Computed values

When the gas-phase abstraction Co(tmeda)Cl2 + H → Co(CH3N(CH3)CH2CHN(CH3)CH3)Cl2 + H2 (tmeda: tetramethylethylenediamine) is calculated with ωB97X-D3(BJ) (remark: spin-contaminated), the Hirshfeld partial charge on the Co atom of the first product is 0.24 e.
We ran ωB97X-D3(BJ) on the abstraction reaction CoCl$_{2}$ + H → CoCl + HCl in the gas phase and found that its Hirshfeld partial charge on the Co atom of the first product is 0.31 e, its distance between the newly bonded H and Cl atoms in the second product is 1.28 Å and its Mayer bond index for the H-Cl bond formed in the second product is 0.99.